Computed values

Ga4InP5 (R3m, no. 160), (11-20)-oriented surface, thickness t = 7.8 Å by PBEsol → ionization potential (IP) 5.34 eV
CuAuNi2 (P4mm, no. 99), (110)-oriented surface, thickness t = 5.7 Å by PBEsol → ⟨d_NN⟩ 2.418 angstrom, slab thickness between the outermost nuclei 4.121 angstrom, minimum nearest-neighbour distance 2.301 angstrom